a-SiO2 with a surface OH coverage of 4.1 per nm², reaction BuSH → SBu* + H* (by S-H scission, opening one of the surface's Si-O bonds; BuSH = butanethiol), 1.45 nm² cell, gas at 10 Pa by transition-state theory on optB88-vdW//r2SCAN+rVV10 (remark: r2SCAN+rVV10 missed its lab check on sticking probabilities; a lower path may exist; one patch of a glass that a learned potential made; the product can fall back, so it assumes a further step that takes 1 s; the slab has a lower form; with estimated vibrations) → log10 of the net rate per site in s⁻¹, ignoring competing reactions (150 °C) -9.7, log10 of the net rate per site in s⁻¹, ignoring competing reactions (250 °C) -10.5, log10 of the net rate per site in s⁻¹, ignoring competing reactions (350 °C) -11.2, log10 of the net rate per site in s⁻¹, ignoring competing reactions (450 °C) -11.6
a-Si3N4 with 4.3 NH2/nm² and 4.3 NH/nm², reaction N-[C3H7Cl2Si]* + HfCl4 → N-HfCl3* + [C3H7Cl2Si]Cl at a full inhibitor layer of trichloro(propyl)silane (bound by Si(nPr)Cl3 + H* → SiC3H7Cl2* + HCl; 2.6 per nm²), less one molecule per cell,, 1.16 nm² cell, gas at 10 Pa by transition-state theory on HSE06-D3(BJ)//r2SCAN+rVV10 (remark: not checked against measurements; an unconfirmed saddle; its edge-sharing tetrahedra may be unusually reactive; one patch of a glass that a learned potential made; the slab has a lower form; with estimated vibrations) → log10 of the net rate per site in s⁻¹, ignoring competing reactions (150 °C) -10.0, log10 of the net rate per site in s⁻¹, ignoring competing reactions (250 °C) -8.4, log10 of the net rate per site in s⁻¹, ignoring competing reactions (350 °C) -7.3